{"compound": "AlBN2", "space_group": "R3m", "system": "at 1.5 GPa", "method": "DFT-PBEsol", "calculated Eg^dir [eV]": 3.835}
{"compound": "SrAl₂Te₄", "space_group": "I422", "system": "-2.25% (001) biaxial strain", "method": "DFT-HSE06", "calculated Eg^dir [eV]": 2.288}
{"compound": "Ta₂MoWC₃", "space_group": "R3m", "method": "OFR2", "calculated bandgap [eV]": 0.0}
{"compound": "Cd3HgSe4", "space_group": "I-42m", "method": "DFT-PBEsol", "remark": "doubtful: the gap is so narrow that the bands may be crossed or inverted", "calculated bandgap [eV]": 0.1}
{"compound": "AgCuAl", "space_group": "P3̄m1", "method": "DFT-HSE06", "electronic density of states near the Fermi level (within about 0.2 eV) [states/eV per atom]": 0.169}
{"compound": "Nb₃Mo₃SnGe", "space_group": "R3", "method": "mBEEF", "electronic density of states near the Fermi level (within about 0.2 eV) [states/eV per atom]": 0.397}
{"compound": "CaNiGe", "space_group": "P4/nmm", "method": "DFT-HSE06", "lowest q = 0 optical phonon frequency ν_opt (minus sign if imaginary) [cm^-1]": 51.34}
{"compound": "WRuAl₂", "space_group": "Amm2", "system": "lattice parameters set to WRuIr₂ values", "method": "DFT-r2SCAN", "electronic density of states near the Fermi level (within about 0.2 eV) [states/eV per atom]": 0.692}